Simulation summary

When the Ga3Al2N2P3(010) surface (Cm) (7.1 Å thin film) is calculated with HISS (remark: doubtful: it includes the strain energy of another functional's geometry), the surface energy is 0.90 J/m2.